First-principles data

With MS2, we obtain for Mg5MnS6 [C2/m] a highest spin magnetic moment among all atomic sites of 4.413 Bohr magnetons. With LDA+U, we obtain for CuSrF₄ [I4/mcm] a highest spin magnetic moment among all atomic sites of 0.790 Bohr magnetons. With r²SCAN, we obtain for Cr substituting for Ti in corundum-type Ti₂O₃ (25% Cr doping) (remark: doubtful) a highest spin magnetic moment among all atomic sites of 2.402 Bohr magnetons. Calculations on ReTl₂Br₆ [C2/m] with LDA (remark: not the ground state) yield a highest spin magnetic moment among all atomic sites of 2.160 Bohr magnetons.